| Crystal | Symmetry | Functional | Remark | Energy of mixing from ZrFeNi4 and ZrFePd4 in the F-43m structure [meV/atom] |
|---|---|---|---|---|
| ZrFeNiPd₃ | R3m | PET-OMat-S (machine-learned potential) | doubtful: the cell and its end members may not have kept one structure | -2.975 |